Simulation summary

formula & symmetry & case & theory & remark & result \\
\hline
4H-carborundum & - & substitutional B impurity at the C site next to interstitial F, 4H polytype, charge +1, spin 1/2, on the quasi-cubic site of C, about Cs symmetry, nucleus: B with 1 F at 1.43 Å and 3 Si at 1.92 to 2.08 Å, part of the defect and with the most spin & PBEsol on HSE06 geometries & - & a_iso(¹¹B) 13.9 MHz; ¹¹B anisotropic hyperfine constant b (A∥ = a + 2b) 23.6 MHz; nuclear quadrupole coupling constant of ¹¹B -3.20 MHz; net spin within the atom's Voronoi cell 0.310 electrons \\
zinc blende boron nitride & - & B monovacancy, charge 0, spin 3/2, about Td symmetry, nucleus: B with 4 N at 1.56 Å, 3.85 Å from the atom with the most spin, mean of 12 alike & DD-PBE0 on HSE06 geometries & - & a_iso(¹¹B) 0.43 MHz; ¹¹B anisotropic hyperfine constant b (A∥ = a + 2b) 0.29 MHz; nuclear quadrupole coupling constant of ¹¹B -0.03 MHz; net spin within the atom's Voronoi cell 0.004 electrons \\
quartz (silicon(IV) oxide) & P3_221 & substitutional B impurity at the Si site next to a substitutional Mg impurity at the Si site, charge -2, spin 1/2, about C1 symmetry, nucleus: B with 4 O at 1.44 to 1.47 Å, part of the defect, 1.47 Å from the atom with the most spin & r2SCAN on HSE06 geometries & in a test radical the isotropic part was over 25% off the all-electron value & a_iso(¹¹B) -23.3 MHz; ¹¹B anisotropic hyperfine constant b (A∥ = a + 2b) 3.62 MHz \\